Simulation summary

r2SCAN+rVV10 predicts that TaC(110) with an In(101) overlayer has a work of separation W_sep of 2.50 J m⁻², a work of adhesion (limited to the metal's work of cohesion) of 1.03 J m⁻², a contact angle of 0 deg and an interfacial distance of 2.25 Å.
r2SCAN+rVV10 gives monoclinic ZrS3(001)/rhombohedral Bi2Se3(0001) a work of separation W_sep of 0.29 J m⁻², a shortest interfacial contact distance of 3.59 Å and an interface dipole barrier of -0.08 eV.
r2SCAN+rVV10 gives Pu2C3-type Y2C3(110)/tetragonal BaS3(001) (remark: this method failed a lab check: work of separation) a work of separation W_sep of 3.38 J m⁻².
r2SCAN+rVV10 predicts that tetragonal ZrS(001)/CsCl-type TiRe(100) has a work of separation W_sep of 2.71 J m⁻², a shortest interfacial contact distance of 2.26 Å and a contact potential difference Φ(ZrS) − Φ(TiRe) of -1.14 eV.
r2SCAN+rVV10 predicts that tetragonal ScVO4(101)/tetragonal InGaP2(112) [zincblende (110)] has a work of separation W_sep of 0.53 J m⁻², a shortest interfacial contact distance of 2.11 Å and an interface dipole barrier of -0.90 eV.
r2SCAN+rVV10 predicts that cubic TiN(100)/tetragonal ZrAl3(001) has a work of separation W_sep of 1.68 J m⁻², a shortest interfacial contact distance of 2.16 Å and a contact potential difference Φ(TiN) − Φ(ZrAl3) of -1.45 eV.
r2SCAN+rVV10 predicts that GaN(10−10) with a CuZn(110) overlayer (remark: this method failed its lab check) has a work of separation W_sep of 1.81 J m⁻², a work of adhesion (limited to the metal's work of cohesion) of 1.81 J m⁻² and a contact angle of 83 deg.
r2SCAN+rVV10 gives tetragonal WSi2(110)/hexagonal BN(0001) (remark: this method failed a lab check: work of separation) a work of separation W_sep of 0.45 J m⁻².
r2SCAN+rVV10 gives Pm-3m TiIr3(110) on F-43m SiGe(110) (remark: this method failed a lab check: work of separation) a work of separation W_sep of 4.52 J m⁻².
r2SCAN+rVV10 predicts that TaB(111) with an Al(001) overlayer has a work of separation W_sep of 3.52 J m⁻², a work of adhesion (limited to the metal's work of cohesion) of 2.39 J m⁻², a contact angle of 0 deg and an interfacial distance of 1.70 Å.
r2SCAN+rVV10 gives Pd2Si(11−21) with a Hf(0001) overlayer (remark: this method failed its lab check) a work of separation W_sep of 4.05 J m⁻², a work of adhesion (limited to the metal's work of cohesion) of 4.05 J m⁻² and a contact angle of 30 deg.
r2SCAN+rVV10 gives rutile-type IrO2(100)/B1 NaH(100) (remark: this method failed a lab check: work of separation) a work of separation W_sep of 1.08 J m⁻².
r2SCAN+rVV10 gives cubic La(111)/enargite-type Cu3PSe4(010) (remark: this method failed a lab check: work of separation) a work of separation W_sep of 6.37 J m⁻².
r2SCAN+rVV10 predicts that Sb(0001) on TiO2(001) (brookite structure) (remark: this method failed a lab check: a work of adhesion's change between two substrates) has a work of separation W_sep of 0.29 J m⁻², a work of adhesion (limited to the metal's work of cohesion) of 0.29 J m⁻² and a contact angle of 91 deg.
r2SCAN+rVV10 gives I4/mmm K2HgO2(001) on P-4m2 CdZnTe2(001) [zincblende (100)] a work of separation W_sep of 0.43 J m⁻², a shortest interfacial contact distance of 1.87 Å and an interface dipole barrier of -2.03 eV.
r2SCAN+rVV10 gives tetragonal Ta2Si(112)/hexagonal Zr(0001) a work of separation W_sep of 4.14 J m⁻², a shortest interfacial contact distance of 2.70 Å and a contact potential difference Φ(Ta2Si) − Φ(Zr) of -0.32 eV.